First-principles data

We ran r²SCAN on Rb2Sn2SbBi in P3m1 and found that its Hill-averaged shear modulus G_H is 13.22 GPa, its Young's modulus (Voigt–Reuss–Hill average) is 33.16 GPa, its stiffness matrix element C11 is 42.51 GPa, its stiffness matrix element C12 is 16.03 GPa and its stiffness matrix element C13 is 13.44 GPa.